DFT results

Lu₅Y₆CuO₁₈ (Cm, No. 8)
functional: r2SCAN meta-GGA
bulk modulus B_0: 150 GPa

ScAsS (P4/nmm), (110) surface
functional: r2SCAN+rVV10
specific surface energy: 0.83 J/m^2